Q: What does DFT-PBE give for a 2D sheet of PtZr2S3Se3?
A: The electron affinity is 4.9 eV.

Q: What does MACE-MPA-0 (machine-learned potential) give for Mo2HfN3 in P-3m1?
A: The formation energy from the elements is -0.7 eV atom⁻¹.